When Ba2InVO6 (space group P4/mmm) is calculated with GGA-PBE, the ΔE_f is -2.32 eV atom⁻¹.

We ran WC on a sheet of B₂PN and found that its frequency of the lowest Γ-point optical mode (negative values denote imaginary frequencies) is 104.6 cm-1.

When a sheet of InGe₂SbS₅ (+3.6% biaxial strain in its plane) is calculated with GGA-PBE (remark: doubtful), the valence band maximum below the vacuum level is 5.83 eV.

We ran SevenNet-0 (machine-learned potential) on cubic BaCaSn₂O₆ (space group Fm3̄m, no. 225) and found that its volume per atom is 14.1 A^3/atom.

We ran Stillinger-Weber (force field) on a sheet of WMoS2Se2 (+3.2% uniaxial strain along a shortest lattice vector) and found that its ΔE vs. the undeformed cell is 10.04 meV per atom and its 2D uniaxial stress σ (positive in tension) is 3.307 N/m.

When tetragonal NiPtAg₂Cu₄ (space group P4/mmm, no. 123) (-1.2% biaxial strain in the (001) plane) is calculated with PET-OMAD-S (machine-learned potential), the ΔE vs. the undeformed cell is 0.864 meV per atom and the average in-plane stress (σ_xx + σ_yy)/2 (tensile > 0) is -0.804 GPa.

When hexagonal AlB₅As₆ (space group P6̄m2, no. 187) is calculated with HSE06, the calculated minimum direct band gap is 0.969 eV.

We ran HSE06@PBE on tetragonal Ca₂InTaO₆ (space group I4/m, no. 87) and found that its calculated energy gap is 5.74 eV.

When tetragonal Zr₂HF (space group P4̄m2, no. 115) (at 6 GPa) is calculated with PBEsol+SOC, the electronic density of states near the Fermi level (within about 0.2 eV) is 0.436 states/eV per atom and the Fermi velocity averaged over the Fermi surface is 3.375 10⁵ m/s.

When Ruddlesden–Popper Li₂La₂Ti₃O₁₀ (at 4 GPa) is calculated with PET-OMAD-S (machine-learned potential), the volume per atom is 11.0 A^3/atom.

When trigonal Sn₂GeSe₆ (space group P3̄1m, no. 162) is calculated with MACE-MPA-0+D3(BJ) (machine-learned potential), the bulk modulus K is 26 GPa.

We ran PET-OMat-S (machine-learned potential) on Mg2Hg4S5Se (space group P3m1) (remark: without LO-TO splitting) and found that its ω_max(Γ) is 348 cm-1.